Calculated properties

Within r2SCAN meta-GGA, ScTaO4 (I41md) is found to have a density ρ of 6.76 g/cc, an E<sub>hull</sub> (compound itself excluded from the hull) of 28 meV per atom and an atomization energy per atom of 7.34 eV per atom.